Calculated properties

Formula & Symmetry & System & Method & Remark & Result & lab value \\
\hline
Pb$_{3}$Sr$_{5}$F & #69 & As on the Pb site (9-fold site), site fraction 1/12 & r²SCAN & - & lattice parameter a 12.27 Å; cell length b 12.25 Å; unit-cell parameter c 15.90 Å; doped-site bond distance d$_{avg}$, averaged over the 9 nearest neighbours 3.370 Å; volume change per atom -1.601 % & - \\
MnCo5 & P4/mmm & - & GGA-PBEsol & doubtful & lattice parameter a 2.436 Å; unit-cell parameter c 10.38 Å; density 9.429 g cm⁻³; ⟨d$_{NN}$⟩ 2.431 Å; min. internuclear distance 2.426 Å & - \\
AlIn$_{2}$Sc$_{4}$N$_{7}$ & #12 & Ti on the Sc site (site 2 of 2), site fraction 1/8 & r²SCAN & - & lattice parameter a 13.85 Å; cell length b 3.144 Å; unit-cell parameter c 7.764 Å; doped-site bond distance d$_{avg}$, averaged over the 6 nearest neighbours 2.157 Å; volume change per atom -1.084 % & - \\
elpasolite CrNaRb$_{2}$F$_{6}$ & - & Ba on the Rb site, site fraction 1/6 & r²SCAN & - & lattice parameter a 8.419 Å; doped-site bond distance d$_{avg}$, averaged over the 12 nearest neighbours 2.884 Å; volume change per atom 0.924 % & - \\
Al$_{4}$W$_{2}$Sc & #139 & In on the Al site, site fraction 1/16 & r²SCAN & - & lattice parameter a 6.636 Å; unit-cell parameter c 5.309 Å; doped-site bond distance d$_{avg}$, averaged over the 9 nearest neighbours 2.814 Å; volume change per atom 1.335 % & - \\
CoIrV$_{2}$Ge$_{2}$ & #6 & Ni on the Ir site (site 3 of 4), site fraction 1/8 & r²SCAN & - & lattice parameter a 6.897 Å; cell length b 3.968 Å; unit-cell parameter c 13.20 Å; doped-site bond distance d$_{avg}$, averaged over the 8 nearest neighbours 2.422 Å; volume change per atom -0.951 % & - \\
CdCuAgSiTe$_{4}$ & #82 & vanadium on the Si site, site fraction 1/5 & r²SCAN & - & lattice parameter a 6.259 Å; unit-cell parameter c 12.16 Å; doped-site bond distance d$_{avg}$, averaged over the 4 nearest neighbours 2.593 Å; volume change per atom 0.282 % & - \\
dilead trioxide (Pb$_{2}$O$_{3}$) & #14 & - & r²SCAN & - & lattice parameter a 7.601 Å; cell length b 5.673 Å; unit-cell parameter c 7.877 Å; density 9.824 g cm⁻³; ⟨d$_{NN}$⟩ 2.182 Å; angle between the a and c axes of the conventional cell 113.0 degrees & density 10.05 g/cm³ (298 K) \\
LiSrTeF & #129 & - & HSE & - & lattice parameter a 4.309 Å; unit-cell parameter c 9.537 Å; density 4.522 g cm⁻³; ⟨d$_{NN}$⟩ 2.641 Å; average bond length from Li to its 8 closest atoms 2.901 Å & - \\
Ca$_{6}$Si$_{2}$O & #14 & Sr on the Ca site (site 1 of 3), site fraction 1/24 & r²SCAN & - & lattice parameter a 6.778 Å; cell length b 6.912 Å; unit-cell parameter c 11.81 Å; ⟨d$_{NN}$⟩ at the dopant site 2.532 Å; volume change per atom 1.136 % & - \\
GaV$_{2}$Ti$_{2}$S$_{8}$ & #44 & Zr on the Ti site, site fraction 1/4 & GGA-PBEsol & - & lattice parameter a 6.781 Å; cell length b 6.977 Å; unit-cell parameter c 9.767 Å; doped-site bond distance d$_{avg}$, averaged over the 6 nearest neighbours 2.533 Å; volume change per atom 2.032 % & - \\
Sr2CaMg3 & - & (110) film, about 9 Å thick (on the ordered crystal's own axes) & GGA-PBEsol & - & lattice parameter a 5.743 Å; cell length b 12.21 Å; ⟨d$_{NN}$⟩ 3.414 Å; geometric thickness (center to center of the outermost atoms) 5.887 Å & - \\
PtIr$_{3}$Y$_{2}$Si$_{4}$ & #21 & Sn on the Si site (site 3 of 3), site fraction 1/12 & r²SCAN & - & lattice parameter a 5.798 Å; cell length b 5.838 Å; unit-cell parameter c 10.07 Å; doped-site bond distance d$_{avg}$, averaged over the 5 nearest neighbours 2.634 Å; volume change per atom 2.225 % & - \\
caesium calcium iodide (CsCaI$_{3}$) & #8 & - & HSE & - & lattice parameter a 16.15 Å; cell length b 14.06 Å; unit-cell parameter c 12.04 Å & - \\
Cu$_{2}$AgPS$_{4}$ & #31 & Ni on the Ag site, site fraction 1/4 & r²SCAN & - & lattice parameter a 7.542 Å; cell length b 6.237 Å; unit-cell parameter c 6.147 Å; doped-site bond distance d$_{avg}$, averaged over the 4 nearest neighbours 2.293 Å; volume change per atom -2.128 % & - \\
Ga$_{6}$PdRu$_{5}$ & #12 & Pb on the Ga site (next to 6 Ga, 1 Pd and 7 Ru), site fraction 1/12 & r²SCAN & - & lattice parameter a 7.443 Å; cell length b 12.85 Å; unit-cell parameter c 4.291 Å; doped-site bond distance d$_{avg}$, averaged over the 14 nearest neighbours 2.855 Å; volume change per atom 2.940 % & - \\
SrN$_{6}$ & #70 & S on the N site (3-fold site), site fraction 1/36 & r²SCAN & - & lattice parameter a 6.140 Å; cell length b 11.66 Å; unit-cell parameter c 11.95 Å; ⟨d$_{NN}$⟩ at the dopant site 1.736 Å; volume change per atom 2.507 % & - \\
MoPt2-type Pt$_{2}$W & - & - & GGA-PBEsol & - & lattice parameter a 2.760 Å; cell length b 3.938 Å; unit-cell parameter c 8.264 Å & - \\
Hf4Ir3Cu & Pmm2 & - & r²SCAN & - & lattice parameter a 3.166 Å; cell length b 4.389 Å; unit-cell parameter c 10.18 Å & - \\
Cu2GeTe3 & Cm & Si substituting for Te (next to 2 Cu and 2 Ge), 1 in 15 & GGA-PBEsol & - & lattice parameter a 7.242 Å; cell length b 12.45 Å; unit-cell parameter c 4.192 Å; doped-site bond distance d$_{avg}$, averaged over the 4 nearest neighbours 2.368 Å; volume change per atom -2.272 % & - \\
La$_{6}$As$_{3}$TeSe$_{2}$ & #2 & - & r²SCAN & - & lattice parameter a 4.384 Å; cell length b 8.832 Å; unit-cell parameter c 9.856 Å & - \\
lanthanum yttriate (LaYO$_{3}$) & #187 & Sr on the La site, site fraction 1/6 & r²SCAN & - & lattice parameter a 6.168 Å; unit-cell parameter c 3.151 Å; doped-site bond distance d$_{avg}$, averaged over the 6 nearest neighbours 2.498 Å; volume change per atom 0.394 % & - \\
CaRuNiSi2 & I-4m2 & - & r²SCAN & - & lattice parameter a 3.973 Å; unit-cell parameter c 10.07 Å; density 5.345 g cm⁻³; ⟨d$_{NN}$⟩ 2.487 Å; min. internuclear distance 2.336 Å & - \\
stannite CdCu$_{2}$GeTe$_{4}$ & - & Pd on the Cd site, site fraction 1/4 & r²SCAN & doubtful: the k-mesh, or the interpolation on it, may be too coarse & lattice parameter a 6.126 Å; unit-cell parameter c 12.00 Å & - \\
WV$_{2}$Si$_{6}$ & #21 & - & r²SCAN & - & lattice parameter a 4.580 Å; cell length b 7.906 Å; unit-cell parameter c 6.367 Å; density 6.542 g cm⁻³; ⟨d$_{NN}$⟩ 2.475 Å; min. internuclear distance 2.441 Å & - \\
HfZrSe2Te2 & P-3m1 & - & r²SCAN+D3(BJ) & - & lattice parameter a 3.874 Å; unit-cell parameter c 26.03 Å & - \\
alpha-plumbic oxide & #60 & Al on the Pb site, site fraction 1/8 & r²SCAN & - & lattice parameter a 4.870 Å; cell length b 5.967 Å; unit-cell parameter c 5.429 Å; doped-site bond distance d$_{avg}$, averaged over the 6 nearest neighbours 1.945 Å; volume change per atom -4.184 % & - \\
Zn$_{2}$HgBe$_{3}$Te$_{6}$ & #156 & - & r²SCAN & - & lattice parameter a 4.192 Å; unit-cell parameter c 20.99 Å & - \\
CsCl-type RuV & - & Sb on the Ru site, site fraction 1/16 & r²SCAN & - & lattice parameter a 3.003 Å; doped-site bond distance d$_{avg}$, averaged over the 8 nearest neighbours 2.613 Å; volume change per atom 1.701 % & - \\
Pt$_{9}$YMg$_{2}$ & #123 & Ca on the Mg site, site fraction 1/4 & r²SCAN & - & lattice parameter a 4.026 Å; unit-cell parameter c 11.95 Å; doped-site bond distance d$_{avg}$, averaged over the 12 nearest neighbours 2.856 Å; volume change per atom 1.778 % & - \\
Zr2N2Se & P63/mmc & P substituting for N, 1 in 16 & r²SCAN & - & lattice parameter a 3.701 Å; unit-cell parameter c 13.28 Å; doped-site bond distance d$_{avg}$, averaged over the 4 nearest neighbours 2.411 Å; volume change per atom 2.856 % & - \\
diamond cubic elemental silicon & #227 & Ir on a lattice site, site fraction 1/54 & r²SCAN & - & lattice parameter a 5.441 Å; doped-site bond distance d$_{avg}$, averaged over the 4 nearest neighbours 2.316 Å; volume change per atom -0.240 % & - \\